compound  space group  system  theory  calculated largest energy gap near the Fermi level [eV]  calculated gap between the highest occupied and lowest unoccupied levels [eV]
PbSi5C6  P3m1  point defect Si_C⁰ (site 2 of 6), 36 atoms per supercell  HSEsol  0.854  0.854